First-principles data

[DFT (r2SCAN)] Y2IrAgC (P4/mmm, tetragonal): Vzz(Ir) = -63.4 ×10²¹ V/m², iridium electric field gradient (EFG) asymmetry parameter = 0.00, Ir quadrupolar coupling magnitude = 1252 MHz, highest Ir NQR frequency = 626 MHz
[DFT (r2SCAN)] Sc2IrIn8 (P4/mmm): Vzz(Ir) = 5.65 ×10²¹ V/m², iridium electric field gradient (EFG) asymmetry parameter = 0.00, Ir quadrupolar coupling magnitude = 112 MHz, highest Ir NQR frequency = 55.8 MHz